First-principles data

bare TiN(100), reaction Ru(tmm)(CO)3 → Ru(tmm)(CO)2* + CO* (Ru(tmm)(CO)3 = tricarbonyl(trimethylenemethane)ruthenium) at a full inhibitor layer of butylsilane (bound by SiH3(nBu) → SiC4H11* + ½ H2; 5.6 per nm²), less one molecule per cell,, 1.78 nm² cell
functional: rev-vdW-DF2//r2SCAN+rVV10
remark: not checked against measurements
reaction energy (from the separated reactants to the adsorbed products): 1.32 eV

Mo (110), bare, reaction C2H5S* → C2H5* + S* at a full inhibitor layer of diethyl disulfide (bound by Et2S2 → 2 C2H5S*; 2.6 per nm²), 1.54 nm² cell
functional: rev-vdW-DF2//r2SCAN+rVV10
remark: r2SCAN+rVV10 missed its lab check on layers' densities and losses; the products may lie far above their lowest places
reaction energy (to the adsorbed products): -0.61 eV

Ru (0001), bare, reaction C7H18NSi* + H2O → SiMe3(NEt2) + OH* at a full inhibitor layer of (diethylamino)trimethylsilane (bound by SiMe3(NEt2) → SiC7H18N* + ½ H2; 1.9 per nm²), 1.57 nm² cell
functional: RPBE//r2SCAN+rVV10
remark: r2SCAN+rVV10 missed its lab check on layers' densities and losses
transition-state energy (relative to the separated reactants): 1.87 eV
reaction energy (from the separated reactants to the adsorbed products): 0.07 eV

a-SiO<sub>2</sub> with an OH site density of 4.1 sites/nm², reaction O-H* + Cu(hfac)2 → O-Cu(hfac)* + Hhfac (Cu(hfac)2 = bis(hexafluoroacetylacetonato)copper) at a full inhibitor layer of (dimethylamino)trimethylsilane (bound by SiMe3(NMe2) + H* → SiC3H9* + C2H7N; 2.8 per nm²), less one molecule per cell,, 1.45 nm² cell
functional: rev-vdW-DF2//r2SCAN+rVV10
remark: not checked against measurements; an unconfirmed saddle; one patch of a glass that a learned potential made; the slab has a lower form
transition-state energy (relative to the separated reactants): 0.55 eV
activation barrier (from the adsorbed state): 1.38 eV
shift of the transition-state energy by the inhibitor (inhibited less uninhibited surface, each at its best site): 0.72 eV

hydroxylated monoclinic ZrO<sub>2</sub>(-111) facet bearing 4.5 bridging OH groups per square nanometer, reaction O-H* + Ru(C6H6)(chd) → O-Ru(chd)(C6H6·H)* (Ru(C6H6)(chd) = (benzene)(1,3-cyclohexadiene)ruthenium), 1.33 nm² cell, gas at 10 Pa
functional: transition-state theory on r2SCAN+rVV10
remark: this method missed its lab check on sticking probabilities; a higher saddle may lie on the way; a lower path may exist; with estimated vibrations
log10 of the prefactor of the reaction from the adsorbed state in s⁻¹ (250 °C): 12.1
log10 of the rate constant of the reaction from the adsorbed state in s⁻¹ (250 °C): -9.3

Si(110) covered by a monolayer of hydrogen (one atom bound to each uppermost Si), methoxo(methyl)bis(methylcyclopentadienyl)hafnium adsorbed, 1.25 nm² cell
functional: ωB97M-V//r2SCAN+rVV10
remark: not checked against measurements
molecular adsorption energy (negative if bound): -0.71 eV

clean C54-TiSi<sub>2</sub>(001), reaction [C4H9S]* + Hf(NMe2)4 → NMe2* + [C4H9S]Hf(NMe2)3 (Hf(NMe2)4 = tetrakis(dimethylamido)hafnium) at a full inhibitor layer of butanethiol (bound by BuSH → C4H9S* + H*; 5.1 per nm²), less one molecule per cell,, 1.57 nm² cell, gas at 10 Pa
functional: transition-state theory on r2SCAN+rVV10
remark: not checked against measurements; from a constrained structure, not a true saddle; the slab has a lower form; the true top may be higher; with estimated vibrations
log10 of the net rate per site in s⁻¹, ignoring competing reactions (150 °C): -23.5
log10 of the net rate per site in s⁻¹, ignoring competing reactions (250 °C): -20.4
log10 of the net rate per site in s⁻¹, ignoring competing reactions (350 °C): -18.3

W (110), bare, reaction HfCl4 → HfCl3* + Cl* at a full inhibitor layer of FC6H4NH2 (bound by FC6H4NH2 → C6H5NF* + ½ H2; 2.7 per nm²), 1.48 nm² cell, gas at 10 Pa
functional: transition-state theory on optB88-vdW//r2SCAN+rVV10
remark: not checked against measurements; from a constrained structure, not a true saddle; may include the layer's own decomposition; the inhibitors move aside, over an unknown barrier; with estimated vibrations
log10 of the reaction probability per collision (250 °C): 0.0

Si0.5Ge0.5(100)-(2×1), with one H on each dimer atom, reaction Si-H* + MoF6 → Si-MoF5* + HF, 1.22 nm² cell
functional: rev-vdW-DF2//r2SCAN+rVV10
remark: r2SCAN+rVV10 missed its lab check on barriers; a higher saddle may lie on the way; a structure isn't fully relaxed; one random arrangement of the alloy
transition-state energy (relative to the separated reactants): 0.69 eV

a-HfO<sub>2</sub> with an OH site density of 6.7 sites/nm², reaction O-H* + HfCl4 → O-HfCl3* + HCl at a full inhibitor layer of phenylphosphonic acid (bound by PhPO3H2 + OH* → PC6H5O3* + H* + H2O; 3.3 per nm²), less one molecule per cell,, 1.19 nm² cell, gas at 10 Pa
functional: transition-state theory on HSE06-D3(BJ)//r2SCAN+rVV10
remark: not checked against measurements; from a constrained structure, not a true saddle; one patch of a glass that a learned potential made; the true top may be higher; with estimated vibrations
log10 of the net rate per site in s⁻¹, ignoring competing reactions (150 °C): -1.8
log10 of the net rate per site in s⁻¹, ignoring competing reactions (250 °C): 0.9
log10 of the net rate per site in s⁻¹, ignoring competing reactions (350 °C): 2.0

amorphous WO3 with 4.1 OH per nm² (a model of tungsten's native oxide), carrying the product of O-H* + Ru(dmbd)(CO)3 → O-Ru(CO)3(dmbd·H)*, reaction Ru(CO)3(dmbd·H)* + H2 → Ru(CO)2(dmbd·H)(H2)* + CO, 1.46 nm² cell, gas at 10 Pa
functional: transition-state theory on rev-vdW-DF2//r2SCAN+rVV10
remark: not checked against measurements; one patch of a glass that a learned potential made; with estimated vibrations
Arrhenius activation energy of desorption of the gaseous product (250 °C): 0.14 eV
log10 of the rate constant of desorption of the gaseous product in s⁻¹ (250 °C): 11.9

Cu (111), bare, reaction C12H28NSi* → CH2* + C11H26NSi* at a full inhibitor layer of (dimethylamino)dimethyl(octyl)silane (bound by SiMe2(nOct)(NMe2) → SiC12H28N* + ½ H2; 1.3 per nm²), 1.48 nm² cell
functional: transition-state theory on r2SCAN+rVV10
remark: this method missed its lab check on layers' densities and losses; counts from a higher form of the layer; faster ways of decomposing weren't searched; no saddle was found; the product can fall back, so it assumes a further step that takes 1 s; the products may lie far above their lowest places; with estimated vibrations
log10 of the net rate per site in s⁻¹, ignoring competing reactions (150 °C): -17.4
log10 of the net rate per site in s⁻¹, ignoring competing reactions (250 °C): -14.0
log10 of the net rate per site in s⁻¹, ignoring competing reactions (350 °C): -11.8
log10 of the net rate per site in s⁻¹, ignoring competing reactions (450 °C): -10.2

wurtzite CoO(0001) with 5.7 bridging OH per nm² (a model of cobalt's native oxide), carrying the product of Ru(dmbd)(CO)3 → Ru(dmbd)(CO)2* + CO, reaction Ru(dmbd)(CO)2* + H2 → Ru(dmbd)(CO)2(H2) (which leaves the surface), 1.40 nm² cell
functional: rev-vdW-DF2//r2SCAN+rVV10
remark: not checked against measurements; this method nearly closes the oxide's gap
activation barrier (from the adsorbed state): 1.02 eV
transition-state energy (relative to the separated reactants): 0.95 eV

amorphous MoO3 with 4.1 OH per nm² (a model of molybdenum's native oxide), carrying the product of O-H* + MoO2(acac)2 → O-MoO2(acac)* + Hacac, reaction MoO2(acac)* + H2 → MoHO(OH)(acac)*, 1.46 nm² cell
functional: rev-vdW-DF2//r2SCAN+rVV10
remark: not checked against measurements; a structure isn't fully relaxed; one patch of a glass that a learned potential made; the precursor's own reaction is doubtful
activation barrier (from the adsorbed state): 1.74 eV

clean WC(0001) (W-terminated), reaction Ru(tmm)(CO)3 → Ru(tmm)(CO)2* + CO* (Ru(tmm)(CO)3 = tricarbonyl(trimethylenemethane)ruthenium), 0.88 nm² cell, gas at 10 Pa
functional: transition-state theory on rev-vdW-DF2//r2SCAN+rVV10
remark: this method missed its lab check on sticking probabilities; a lower path may exist; the adsorbed molecule has a nearly broken bond
log10 of the rate constant of the reaction from the adsorbed state in s⁻¹ (250 °C): 9.5

Pt (111), bare, bis(acetylacetonato)dioxomolybdenum adsorbed, 1.67 nm² cell, gas at 10 Pa
functional: transition-state theory on optB88-vdW//r2SCAN+rVV10
remark: not checked against measurements; its electronic state is in doubt
log10 of the equilibrium fractional coverage by the intact molecule, ignoring reactions (250 °C): -2.8